Simulation summary

Al2AsSe4 (P4/nnc, #126) was studied in r2SCAN+rVV10, where its energy separation ΔE to the next valence band equals 0.00 eV.

La2RuCu3Ga4 (P-4m2, #115) was studied in r2SCAN, where its DOS(E_F) equals 0.51 per eV per atom.